Simulation summary

Task: estimate the r2SCAN result for an ordered alloy with C on 1 of 16 Ge sites in Ge (Fd-3m) (neutral Ge15C cell of symmetry F-43m, in tension along [111], other stresses relaxed).
Answer: lateral strain normal to both the tensile axis and [1-10] at 15% elongation -1.5 %, lateral strain normal to both the tensile axis and [1-10] at 17.5% elongation -1.6 % and lateral strain normal to both the tensile axis and [1-10] at 20% elongation -1.6 %

Task: estimate the r2SCAN result for an ordered alloy with Re on 1 of 16 Ru sites in Ru (P63/mmc) (neutral Ru15Re cell of symmetry P-6m2, in tension along [0001], other stresses relaxed).
Answer: lateral strain normal to both the tensile axis and [2-1-10] at 1% elongation -0.2 %, lateral strain normal to both the tensile axis and [2-1-10] at 2.5% elongation -0.5 %, lateral strain normal to both the tensile axis and [2-1-10] at 5% elongation -1.0 %, lateral strain normal to both the tensile axis and [2-1-10] at 7.5% elongation -1.3 %, lateral strain normal to both the tensile axis and [2-1-10] at 8.8% elongation -1.5 % and lateral strain normal to both the tensile axis and [2-1-10] at 10% elongation -1.6 %

Q: What does r2SCAN give for AlAs (F-43m) (in tension along [221], other stresses relaxed)?
A: The [1-10] lateral strain at a longitudinal tensile strain of 15% is -0.4 %, the [1-10] lateral strain at a longitudinal tensile strain of 17.5% is -0.4 %, the [1-10] lateral strain at a longitudinal tensile strain of 20% is -0.3 % and the [1-10] lateral strain at a longitudinal tensile strain of 22.5% is -0.3 %.

Task: estimate the r2SCAN result for RuO2 (P42/mnm) (rutile-type structure, in tension along [100], other stresses relaxed) (remark: run without spin, though a magnetic state lies lower at the highest stress; past the first instability in r2SCAN).
Answer: [010] lateral strain at a longitudinal tensile strain of 32.5% -17.4 %

Task: estimate the r2SCAN result for CuPd (Pm-3m) (in tension along [111], other stresses relaxed).
Answer: lateral strain normal to both the tensile axis and [1-10] at 1% elongation -0.3 %, lateral strain normal to both the tensile axis and [1-10] at 2.5% elongation -0.7 %, lateral strain normal to both the tensile axis and [1-10] at 5% elongation -1.3 % and lateral strain normal to both the tensile axis and [1-10] at 7.5% elongation -1.9 %

Q: What does r2SCAN give for CoAl (Pm-3m, no. 221) (under uniaxial compression along [111], all other stress components relaxed)?
A: The lateral strain normal to both the load axis and [1-10] at 12% axial compression is 2.2 %, the lateral strain normal to both the load axis and [1-10] at 14% axial compression is 2.6 % and the lateral strain normal to both the load axis and [1-10] at 16% axial compression is 3.0 %.